{"formula": "aqueous-phase scission of the Si-N linkage of the cluster SiF3-NHSiH3 (model for Si3N4) by AcOH", "case": "3 further explicit waters, etchant at 1 mol/L, associative path", "xc": "ωB97M-V/SMD//B3LYP-D4", "remark": "this method missed its lab check; another of the molecules may react from a side branch more easily; ωB97M-V's Si-N barriers are far below those from measured etch rates", "decimal logarithm of the second-order Eyring rate coefficient per bond in dm³ mol⁻¹ s⁻¹ at 25 °C and infinite dilution": 8.9}